First-principles data

crystal & case & functional & remark & ⁶⁷Zn quadrupolar coupling constant C_Q [MHz] & η$_{Q}$ \\
\hline
amorphous InGaZnO$_{4}$ & Zn atom (with a share of the trapped electrons; neighbours O at 2.07, 2.09 and 2.11 Å; nearest metal Zn at 2.79 Å; 1.62 Å from the defect) at an O vacancy (charge 0; the missing O was bonded to 1 In and 3 Zn; nearest metals Zn at 1.6 Å, In at 1.7 Å, Zn at 1.8 Å, Zn at 2.8 Å and Zn at 3.3 Å) & HSE06 on r2SCAN geometries & such values missed their lab check; a learned potential made the glass; includes a lasting rearrangement of the glass & -13.9 & 0.38 \\